DFT results

At the BLYP+D3(BJ) level, Ga2TeSe (P-6m2) (remark: doubtful: it relaxed to a cell whose proportions differ from the given one's by over 8%) shows a formation energy of -0.46 eV per atom.